Computed values

HISS predicts that missing O atom with N added, near the boundary of amorphous SiO2 on amorphous InGaZnO4 (2.2 Å from interface 1 on the amorphous InGaZnO4 side) (remark: one site in one model; a metastable level in HSE06; the passivant doesn't stay bonded at the defect; the defect moves or rebonds away from this site; a nearby site is lower; a lower state of another sort isn't counted; includes a wider rearrangement of the stack; an unsure charge correction; the same calculation in HSE06 missed its lab check) has a +5/+4 trap level above the valence band edge of amorphous InGaZnO4 of 2.33 eV.
HISS gives near-interface Zn_Al in an a-Al2O3/a-InGaZnO4 stack (z = 0.0 Å into a-InGaZnO4 (z = 0 at interface 1), bonding neighbors: 5 O) (remark: one site in one model; a metastable level in HSE06; the same calculation in HSE06 missed its lab check) a 0/-1 trap level above the valence band edge of amorphous InGaZnO4 of 1.73 eV.
HSE06 predicts that near-interface C_O in an a-HfO2/a-InGaZnO4 stack (3.7 Å from interface 2 on the amorphous InGaZnO4 side) (remark: one site in one model; a metastable level; includes a wider rearrangement of the stack; an unsure charge correction; this method missed its lab check) has a +5/+4 trap level above the valence band edge of amorphous InGaZnO4 of 1.04 eV.